DFT results

- In2GaAlO6 in R3, uniaxial strain ∥ [0001]: +2%, transverse dimensions constant: DFT-PBEsol mean electron effective mass 0.22 m_e
- ScBi2FeO6 in R3: DFT-PBEsol (remark: not the ground state; doubtful) mean electron effective mass 3.37 m_e
- ZnHfO3 in R3c, biaxially strained by +2% in the (11-20) plane: DFT-PBE mean electron effective mass 0.38 m_e
- W4Se7S in Cm, under biaxial strain of -3% in the (001) plane, other dimensions fixed: DFT-PBE (remark: doubtful) mean electron effective mass 0.40 m_e
- YIn2AlO6 in R3, uniaxially strained by -0.8% along [0001]: DFT-PBEsol mean electron effective mass 0.31 m_e
- CdZnSn2O6 in R3: DFT-PBEsol mean electron effective mass 0.17 m_e
- GeSi4C5 in R3m, at the lattice parameters of SnSi4C5: DFT-PBE mean electron effective mass 0.39 m_e
- Zn5S3Se2 in R3m, pressure: 1 GPa: PBEsol+D3(BJ) mean electron effective mass 0.16 m_e
- phenacite-type Ge3N4: DFT-PBE mean electron effective mass 0.23 m_e
- Ag2LiScCl6 in Fm-3m: DFT-PBEsol mean electron effective mass 0.34 m_e
- PbZnS2 in P-4m2: DFT-r2SCAN mean electron effective mass 0.36 m_e
- Li3NbO8 in I-42m: DFT (LDA) mean electron effective mass 0.87 m_e
- Zr2TiGeO8 in Cm: DFT-PBEsol mean electron effective mass 1.63 m_e
- ZrTiO4 in P-4m2: DFT-PBEsol (remark: doubtful) mean electron effective mass 1.00 m_e
- AlGa3B4N4P4 in P-6m2: PBE+D3 (remark: doubtful: the gap is so narrow that the bands may be inverted) mean electron effective mass 0.11 m_e
- beta-Si3N4 in P63/m, +3% biaxial strain in the (11-20) plane, other dimensions held: DFT-PBEsol mean electron effective mass 0.50 m_e; vs observed: Si3N4 (amorphous): electron mass 0.5 m_e (film, approximate value)
- Sc2InGaO6 in Cm, uniaxially strained by -0.75% along [010]: DFT-r2SCAN mean electron effective mass 0.47 m_e
- Cs2LiBiCl6 in P4/mmm: DFT (LDA) mean electron effective mass 0.20 m_e
- Li7TaO6 in R3: DFT-PBE (remark: doubtful) mean electron effective mass 2.52 m_e
- Na3ScF2Cl4 in I4/mmm: DFT-PBE (remark: doubtful) mean electron effective mass 2.66 m_e
- La4O3S3 in P2/m, pressure: 1.5 GPa: DFT-PBEsol mean electron effective mass 0.77 m_e
- SnPtS4 in P2/m: mBJ mean electron effective mass 0.55 m_e
- W2Se3Te, sheet, +1.6% in-plane biaxial strain: r2SCAN+SOC mean electron effective mass 0.38 m_e
- Ga3AlO6 in Cm: DFT-PBEsol mean electron effective mass 0.27 m_e
- Ga5P3As2 in I-4m2: DFT-PBEsol mean electron effective mass 0.09 m_e
- W4S3Se5 in P3m1, -2% biaxial strain in the (0001) plane: rev-vdW-DF2 mean electron effective mass 0.46 m_e
- rock-salt PbSe in Fm-3m, biaxially strained by +1.6% in the (001) plane: DFT-r2SCAN mean electron effective mass 0.16 m_e; vs observed: unstrained PbSe (NaCl type, Fm-3m): electron mass 0.3 m_e (300 K, density-of-states)
- Al8PAs7 in Pm: MS2 mean electron effective mass 0.32 m_e
- GaB2Al3N6 in P31m: DFT (LDA) mean electron effective mass 0.48 m_e
- GeBiSb3S7 in P3m1: rVV10 mean electron effective mass 0.21 m_e
- PbHgSSe in R3m: LAK mean electron effective mass 0.20 m_e
- Sr2ZrHfO6 in P4/mbm: DFT-PBEsol mean electron effective mass 0.67 m_e